According to PET-MAD-S 1.6 (machine-learned potential), Li2CdGeS2Te2 [Fmm2] (remark: without LO-TO splitting) has a highest-frequency Γ mode without LO–TO splitting of 394 1/cm.